LaRh2Ga2 in P4/nmm, (001) surface plane, half a layer of La termination above Rh by r2SCAN meta-GGA => WF 2.6 eV
Sr4Mg3Ag in P4/mmm, (001) surface, ending in Sr over Ag by r2SCAN meta-GGA => WF 2.9 eV
Fe2CoGa in F-43m, (110) surface plane, Fe2CoGa termination above Fe2CoGa by r2SCAN meta-GGA => WF 4.7 eV
CuGaTe2 in R3m, (0001) surface plane, Cu termination above Te by r²SCAN+rVV10 => WF 4.0 eV
TmMn2 in P63/mmc, (0001) surface plane, half a layer of Mn termination above Tm by r2SCAN meta-GGA => WF 3.0 eV
Sr7Nb6O21 in R-3, (01-12) surface plane, O (out of 3 O) termination above Nb and 2 O by r2SCAN meta-GGA => WF 2.5 eV
YScAu6 in Pmm2, (100) surface plane, ScAu3 termination above YAu3 by r2SCAN meta-GGA => WF 4.4 eV
CrAl2 in Pnma, (001) surface plane, Al termination above Cr by r2SCAN meta-GGA => WF 4.3 eV
TaMo5 in C2/m, (20-1) surface plane, 3 Mo termination above TaMo2 by r2SCAN meta-GGA => WF 4.5 eV
SrIrPtSn2 in P4/nmm, (100) surface, ending in SrIrPtSn2 over SrIrPtSn2 by r2SCAN meta-GGA => WF 3.9 eV
Hf2Ni3Rh3 in Pmmm, (001) surface plane, HfNi termination above NiRh by r2SCAN meta-GGA => WF 4.1 eV
Sc5SiTe4 in I4/m, (100) surface plane, ScTe termination above ScSi by r2SCAN meta-GGA => WF 3.5 eV
CrTa2Se2S4 in R3m, (0001) surface plane, S termination above Ta, S and Se by r²SCAN+rVV10 => WF 6.0 eV
NdCuIn in P-62m, (10-10) surface plane, Nd termination above Cu by r2SCAN meta-GGA => WF 3.0 eV
V3Cr2Ga in P4/mmm, (101) surface plane, VCr termination above VGa by r2SCAN meta-GGA => WF 3.6 eV
CaPd4Ag in F-43m, (110) surface plane, half a layer of Pd termination above CaPd2Ag by r2SCAN meta-GGA => WF 4.1 eV